Calculated properties

r²SCAN+rVV10 run on C26H10F2N4Se2 in P-1, triclinic finished: conduction-band density-of-states effective mass = 2.9 m₀, effective density of states for electrons at T = 300 K = 1.2e+20 cm^-3, energy offset of the second conduction band from the first = 2.25 eV, effective mass of holes = 3.7 m₀, density of states effective mass of holes = 4.4 m₀, NV (300 K) = 2.3e+20 cm^-3